{"formula": "TaWN₂", "sg": "Cmc2₁", "case": "hafnium on the tantalum site, 1 out of 8", "xc": "DFT (r2SCAN)", "N(E) within ~0.4 eV of E_F [states/eV per atom]": 0.378}
{"formula": "RuCuZn₂", "sg": "R3̄m", "xc": "SevenNet-l3i5 (machine-learned potential)", "V/N [Å^3/atom]": 14}
{"formula": "MoCo₃Si₄", "sg": "R3", "case": "neutral molybdenum on the silicon site (next to 6 Co, 1 Mo and 6 Si), periodic cell with 32 atoms", "xc": "DFT (PBEsol)", "N(E) within ~0.4 eV of E_F [states/eV per atom]": 0.771}
{"formula": "MnFe5Ni4", "sg": "P4mm", "case": "(110) surface, 5.2 Å film", "xc": "hybrid DFT (HSE06)", "remark": "doubtful: it includes the strain energy of another functional's geometry", "specific surface energy [J/m2]": 1.6}
{"formula": "K₂BF₆(010) slab", "sg": "Cm", "case": "d_slab = 7.8 Å", "xc": "DFT (r2SCAN)", "specific surface energy [J/m2]": 0.2}
{"formula": "CdBe₂HgTe₄", "sg": "I4̄2m", "xc": "DFT (r2SCAN)", "V/N [Å^3/atom]": 29}
{"formula": "ordered Ge₁.₅Si₁.₅N₄", "sg": "P3", "xc": "r2SCANh", "calculated largest eigenvalue gap in the neighborhood of the Fermi level [eV]": 4.778, "calculated HOMO-LUMO gap [eV]": 4.778}
{"formula": "In3GaAl3N7", "sg": "Cm", "case": "neutral Ga-on-Al antisite (site 3 of 3), 42-atom cell", "xc": "DFT (PBEsol)", "calculated largest eigenvalue gap in the neighborhood of the Fermi level [eV]": 0.899, "calculated HOMO-LUMO gap [eV]": 0.899}
{"formula": "YGaF₆(001) slab", "sg": "Fm3̄m", "case": "d_slab = 12.2 Å", "xc": "DFT (PBEsol)", "specific surface energy [J/m2]": 0.7}
{"formula": "SrAu2Cu", "sg": "R-3m", "case": "(10-10) surface, 7.7 Å film", "xc": "DFT (PBEsol)", "work function Φ [eV]": 3.6}
{"formula": "GaAl₂P₃", "sg": "P3m1", "case": "boron on the gallium site (site 2 of 2), 1 out of 8", "xc": "OFR2", "remark": "doubtful: it includes the strain energy of another functional's geometry", "substitution energy [eV]": 1.4}
{"formula": "MgCd₂Te₃", "sg": "P2₁", "case": "neutral vacancy on the tellurium sublattice (site 3 of 3), 24-atom supercell, referenced to the pure elements", "xc": "MACE-MPA-0 (machine-learned potential)", "formation enthalpy [eV]": 2.9}
{"formula": "Mg₁₄NiSn", "sg": "Amm2", "case": "neutral vacancy on the magnesium sublattice (site 2 of 7), periodic cell with 32 atoms", "xc": "hybrid DFT (HSE06)", "N(E) within ~0.4 eV of E_F [states/eV per atom]": 0.332}
{"formula": "SrZrO3", "sg": "C2/m", "case": "neutral Zr interstitial, 40-atom cell", "xc": "DFT (PBEsol)", "largest host-atom relaxation distance [Å]": 0.292}
{"formula": "ScPd2Ag", "sg": "P4/mmm", "xc": "DFT (PBEsol)", "N(E) within ~0.4 eV of E_F [states/eV per atom]": 0.473}
{"formula": "Rb₂Te₅", "sg": "C2/m", "xc": "evGW0@r2SCAN", "calculated band-gap energy [eV]": 1.3}
{"formula": "CaAl2O4", "sg": "P21/m", "case": "H substituting for O (site 3 of 4), 1 in 16", "xc": "SevenNet-0 (machine-learned potential)", "substitution energy [eV]": 5.9}
{"formula": "In₂TiO₃(100) slab", "sg": "Pnma", "case": "d_slab = 6.0 Å", "xc": "hybrid DFT (HSE06)", "valence band maximum below the vacuum level [eV]": 4.8}
{"formula": "InGa₅AsSb₅", "sg": "P2", "xc": "B1WC", "calculated largest eigenvalue gap in the neighborhood of the Fermi level [eV]": 0.479, "calculated HOMO-LUMO gap [eV]": 0.479}
{"formula": "LaPdNiGe2", "sg": "P4/nmm", "case": "(100) surface, 4.2 Å film", "xc": "optB86b-vdW", "N(E) within ~0.2 eV of E_F [states/eV per atom]": 0.797}
{"formula": "Cs₂CuBrCl₆", "sg": "I4/mmm", "case": "iodine on the bromine site, 1 out of 4", "xc": "DFT (r2SCAN)", "lattice constant a [Å]": 7.652, "c lattice constant [Å]": 10.71, "average nearest-neighbor distance at the 2-coordinate dopant site [Å]": 2.517, "volume change per atom [%]": 1.536}
{"formula": "HgP₂(100) slab", "sg": "Pna2₁", "case": "d_slab = 14.7 Å", "xc": "hybrid DFT (HSE06)", "calculated band-gap energy [eV]": 1.9}
{"formula": "α-K₃NiO₂", "case": "neutral nickel self-interstitial, periodic cell with 24 atoms", "xc": "DFT (r2SCAN)", "M_tot per cell [Bohr magnetons]": 4, "highest spin moment of any atom [Bohr magnetons]": 0.840}
{"formula": "TiW₂", "sg": "I4/mmm", "xc": "DFT (r2SCAN)", "N(E) within ~0.2 eV of E_F [states/eV per atom]": 0.953, "mean carrier speed at the Fermi energy [10⁵ m/s]": 4.364}